First-principles data

Formula  System  Method  Remark  Result
a-InGaO (In:Ga = 1:2)  Ga atom (bonded to 4 O; 3.22 Å from the defect) at an O vacancy (charge +2; the missing O was bonded to 3 Ga; nearest metals Ga at 2.2 Å, Ga at 2.6 Å, Ga at 2.6 Å, Ga at 3.1 Å and Ga at 3.2 Å)  HSE06 on r2SCAN geometries  such values missed their lab check; a learned potential made the glass; includes a lasting rearrangement of the glass  ⁷¹Ga C_Q 22.3 MHz
bond cleavage in SiH(CH3)3* to yield Si(CH3)3* and H* on Ir(111) with an acetylacetonate adlayer of 3.1 ligands nm⁻²  1.61 nm² cell, acac: acetylacetonate  RPBE//rev-vdW-DF2  the layer has a lower arrangement that the search missed; the barrier may be too high, as the path starts above the reactants' lowest state; the layer rearranges into a higher form than its reference, and a lower one may exist; the search may have missed a lower arrangement of the layer  transition-state energy referenced to the vapor-phase reactant 3.44 eV
4H-SiC(0001), with one H on each top Si atom  those unreacted Si-H bonds that were held in place (8 per cell) around the step Si-H* + SiMe3(NMe2) → Si-SiMe3* + HNMe2, 1.0 nm² cell  finite-field PBEsol  not checked against measurements; each bond is taken as a local mode  total IR intensity of their stretching modes before the reaction step (electric field normal to the surface) 100 km/mol
a-InGaO (In:Ga = 1:5)  Ga atom (bonded to 5 O at 1.88 to 2.01 Å), no defects, quench #5  HSE06 on r2SCAN geometries  such values missed their lab check; a learned potential made the glass  ⁷¹Ga C_Q 13.1 MHz